DFT results

According to r²SCAN+rVV10, MgSi(BO3)2 [R-3] has a heat of formation of -2.84 eV per atom.
At the HSE06 hybrid DFT level, BeBPS [R3m, No. 160] shows a heat of formation of -0.68 eV per atom.
According to r²SCAN+rVV10, ordered GeTe0.75S0.25 [R-3m, No. 166] has a heat of formation of -0.10 eV per atom.
At the r2SCAN meta-GGA level, FeRuP8 [C2, No. 5] shows a heat of formation of -0.42 eV per atom.